Calculated properties

Q: What does RPA+rSE@PBEsol//r²SCAN+rVV10 give for hydroxylated wurtzite ZnO(0001) (5.6 bridging OH per nm²) with adsorbed TiCl4 (coverage 0.92 per nm², intact) (remark: not checked against measurements; the slab has an unscreened polarization field; a bond of the surface opens)?
A: The adsorption energy (negative if bound) is -3.49 eV.